Computed values

Task: estimate the r2SCAN meta-GGA result for interstitial Be in wurtzite GaN [P63mc] (charge +2, C3v symmetry, atom: the defect's Be, with 3 N and 6 Ga as neighbours).
Answer: single-atom (Einstein) wavenumber (stiffest axis, with all other atoms held) 726 cm-1, single-atom (Einstein) wavenumber (middle axis, with all other atoms held) 721 cm-1 and single-atom (Einstein) wavenumber (softest axis, with all other atoms held) 495 cm-1

Q: What does ωB97M-V//ωB97X-D3(BJ) give for the gas-phase abstraction Pt(CH3)3Cp + Cl → Pt(CH2)(CH3)2Cp + HCl (remark: this method missed its lab check on transition metals' reaction enthalpies)?
A: The reaction enthalpy at 298 K is -13.4 kJ/mol, the Gibbs energy of reaction at 100 °C and 1 bar is -24.5 kJ/mol, the Gibbs energy of reaction at 200 °C and 1 bar is -28.0 kJ/mol, the Gibbs energy of reaction at 300 °C and 1 bar is -31.7 kJ/mol and the Gibbs energy of reaction at 400 °C and 1 bar is -35.4 kJ/mol.

Task: estimate the r2SCAN meta-GGA result for diffusion of interstitial boron in O2Ru [No. 136] (rate-limiting saddle for three-dimensional diffusion, B bonded to 4 O, with host Ru atoms pushed off their ideal sites) (remark: run without spin, though r2SCAN would give the crystal moments).
Answer: shortest B-O distance 1.44 Å, distance of B from the nearest ideal Ru site (a vacated one) 0.77 Å and length of B's hop 1.16 Å

Q: What does r2SCAN molecular dynamics give for one impact of a neutral 25 eV Ar atom on initially bare TiN(100), after adding 8.4 Cl per nm² (normal incidence, aimed 0.1 Å from the highest atom (Cl), path passing 0.10 Å from Cl 2.2 Å above the top and 0.10 Å from Ti at the top, slab at 0 K, depth below the host's highest atom (negative above)) (remark: one trajectory, not a mean)?
A: The kinetic energy of the projectile (at 1.2 fs) is 25.02 eV, the kinetic energy of the projectile (at 7.1 fs) is 24.93 eV, the kinetic energy of the projectile (at 13.1 fs) is 23.79 eV, the kinetic energy of the projectile (at 19.4 fs) is 17.10 eV, the kinetic energy of the projectile (at 26.1 fs) is 4.44 eV and the kinetic energy of the projectile (at 35.5 fs) is 0.26 eV.

Task: estimate the TASK on r2SCAN geometries result for AlSb (F-43m) with C on 1.56% of the Sb sites (2.7×10²⁰ cm⁻³) (periodic array of neutral dopants, at the undoped r2SCAN+rVV10 lattice, no spin-orbit coupling) (remark: the same calculation in HSE06 missed its lab check).
Answer: calculated change in the band gap on doping (between the host-like band edges) -0.035 eV

Q: What does r2SCAN meta-GGA give for antimony diffusion via vacancies in CTa2 [No. 164] (substitutional on the Ta site, paired with V_Ta) (remark: not checked against measurements)?
A: The solute-vacancy binding energy (positive if they attract) is 2.20 eV.

Q: What does LAK on r2SCAN geometries give for the 60 Ga atoms in a-Ga-Zn-O (cation ratio Ga:Zn = 5:1) (pristine structure from quench run 3) (remark: such values missed their lab check; a learned potential made the glass)?
A: The mean size of the quadrupole coupling C_Q of ⁷¹Ga (over all) is 17.8 MHz, the mean size of the quadrupole coupling C_Q of ⁷¹Ga (over the 38 bonded to 4 O) is 18.5 MHz and the mean size of the quadrupole coupling C_Q of ⁷¹Ga (over the 20 bonded to 5 O) is 17.1 MHz.

Task: estimate the rev-vdW-DF2 result for CC(O)CHC(CF)O adsorbed on Al/Cu-terminated η2-CuAl(001) (axes b < c < a) (remark: the surface itself rearranges; some starts fell apart, so it may be short-lived).
Answer: net Bader charge on the adsorbate -4.06 e, work function change on adsorption (one adsorbate per 1.23 nm²) 0.69 eV and highest harmonic wavenumber of the adsorbate 3076 cm-1